compound	symmetry	method	proportion of states on the magnetic ions at that gap's poorer edge [%]
ZnMn2O4	I41/amd	PBEsol+DMFT at 600 K	61
tetragonal Ba₃Ni₂O₆	I4/mmm	r2SCAN+DMFT at 600 K	0.00
orthorhombic NaNi₃O₅	Pnma	r2SCAN+DMFT at 600 K	30
monoclinic Fe₂Ge₃O₈	C2/m	PBEsol+DMFT at 600 K	0.00
ferropseudobrookite (FeTi₂O₅)	-	PBEsol+DMFT at 600 K	6
triclinic SrFe₂(P₂O₇)₂	P1̄	PBEsol+DMFT at 600 K	49
Cs2V4O9	I-42d	PBEsol+DMFT at 600 K	81